r2SCAN meta-GGA gives P_Sb (site 2 of 2) in CaSb [R3m, no. 160] (1 in 16) a unit-cell parameter a of 4.858 Å, a unit-cell edge length c of 19.07 Å, a mean distance between the dopant and its 7 nearest neighbours of 2.999 Å and an atomic volume change ΔΩ/Ω_0 of -1.814 %.
r2SCAN meta-GGA predicts that GaPt4Sc5 [P4/mmm, no. 123] has a unit-cell parameter a of 3.305 Å, a unit-cell edge length c of 16.43 Å, a D_calc of 9.944 g/cm3, an average nearest-neighbor distance ⟨d_NN⟩ of 2.833 Å and a minimum distance between any two atoms of 2.800 Å.
When Mn3N2 (I4/mmm) is measured, a = 2.974, c = 12.126 Å (tetragonal). DFT (PBEsol) predicts that trimanganese dinitride [I4/mmm, no. 139] (remark: not the ground state) has a unit-cell parameter a of 2.794 Å and a unit-cell edge length c of 11.86 Å.
r2SCAN meta-GGA gives Ta_Fe in hcp elemental iron [P6_3/mmc, no. 194] (1 in 36) a unit-cell parameter a of 2.539 Å, a unit-cell edge length c of 4.409 Å, a mean distance between the dopant and its 12 nearest neighbours of 2.653 Å and an atomic volume change ΔΩ/Ω_0 of 24.80 %.
r2SCAN meta-GGA gives Hf_Cu in L21 AlCu2Ti (1 in 16) a unit-cell parameter a of 6.042 Å, a mean distance between the dopant and its 8 nearest neighbours of 2.720 Å and an atomic volume change ΔΩ/Ω_0 of 3.099 %.
r2SCAN meta-GGA predicts that Si substituting for Ga (site 1 of 2) in CdGa2Se2Te2 [P1] (1 in 10) has a unit-cell parameter a of 5.988 Å, a b-axis lattice constant of 6.071 Å, a unit-cell edge length c of 7.049 Å, a mean distance between the dopant and its 4 nearest neighbours of 2.518 Å and an atomic volume change ΔΩ/Ω_0 of 0.319 %.
r2SCAN meta-GGA gives Ni2Zr2P3 [P-1, no. 2] a unit-cell parameter a of 3.661 Å, a b-axis lattice constant of 6.973 Å and a unit-cell edge length c of 8.798 Å.
r2SCAN meta-GGA predicts that Ni3Pd2PtFe4 [P4mm, no. 99] has a unit-cell parameter a of 2.648 Å and a unit-cell edge length c of 18.00 Å.